DFT results

| compound | space group | case | method | remark | uniaxial stress, positive in tension [GPa] |
|---|---|---|---|---|---|
| B2 CuZr | - | -1.6% [110] uniaxial strain | GGA-PBEsol | doubtful | -0.778 |
| gamma-brass Ag5Zn8 | - | uniaxial ε_[111] = +3%, ε_⊥ = 0 | GGA-PBEsol | - | 4.047 |
| RuNiCuAl | P4mm | +1% [001] uniaxial strain | GGA-PBEsol | doubtful | 1.255 |
| Cd3TeS2 | Cmc2_1 | uniaxial ε_[100] = +3.6%, ε_⊥ = 0 | r²SCAN | - | 2.560 |
| KNaPbN2 | P-4m2 | uniaxial ε_[110] = +1.5%, ε_⊥ = 0 | GGA-PBE | - | 1.443 |
| ordered Ge1.5Si1.5N4 | Pm | uniaxial ε_[001] = +2%, ε_⊥ = 0 | GGA-PBE | - | 6.589 |
| GeGa4Te7 | P-3m1 | -1% [1-100] uniaxial strain | rev-vdW-DF2 | - | -0.369 |
| Cs3CuO | P6_3/mmc | uniaxial ε_[1-100] = +1%, ε_⊥ = 0 | GGA-PBEsol | doubtful | 0.128 |
| rock-salt SnSb | - | uniaxial ε_[111] = +2%, ε_⊥ = 0 | GGA-PBE | doubtful | 1.147 |
| Ta2O5 | Cmmm | +3% uniaxial strain along [001] | GGA-PBE | - | 18.02 |
| OsSbS | P2_1/c | +4.5% [100] uniaxial strain | GGA-PBEsol | - | 10.22 |
| ordered NiSi0.25Ge0.75 | Pmn2_1 | +3% [001] uniaxial strain | LDA | doubtful | 4.032 |